Calculated properties

| formula | system | theory | remark | net atomic charge of Rh in the product from Hirshfeld population analysis [e] |
|---|---|---|---|---|
| the gas-phase oxidative addition RhH(CO)3 + HBr → RhH2Br(CO)3 | - | ωB97X-D3(BJ) | - | 0.23 |
| gas-phase oxidative addition Rh(hfac)(CO) + CH4 → RhH(hfac)(CH3)(CO) | hfac: hexafluoroacetylacetonate | ωB97X-D3(BJ) | a species has a lower, rearranged form | 0.43 |
| the gas-phase oxidative addition RhCl(PF3) + SiHCl3 → RhH(SiCl3)Cl(PF3) | - | ωB97X-D3(BJ) | - | 0.21 |